Simulation summary

Task: estimate the DFT (LDA) result for CsRb3Cl4 [Pm-3m].
Answer: energy of mixing from RbCl and CsCl in the Fm-3m structure 12.09 meV/atom